RPBE run on Ti diffusion along the coincidence interface of Rh(111) with Si-terminated 3C-SiC(111), matched at 4:3 surface cells, rotated by 30°, SiC strained by 0.7% and 0.7% (remark: the same calculation in r2SCAN missed its lab check; an idealized interface) finished: energy difference between substitutional Ti and the most stable state of Ti there = 0.00 eV, excess energy of the Ti_Rh–V_Rh defect complex over the most favorable Ti state there = 1.21 eV